First-principles data

Crystal; Space group; Case; Functional; Remark; Migration barrier in all three dimensions [eV]; Highest transition-state energy among the impurity hops, referenced to the ground-state impurity–vacancy complex [eV]
cubic RuAl; #221; Rh diffusion via vacancies, on the Ru sublattice, in a pair with one Ru vacancy; RPBE on r2SCAN geometries; "not checked against measurements; activation energies built on it missed their lab check"; 2.10; 2.02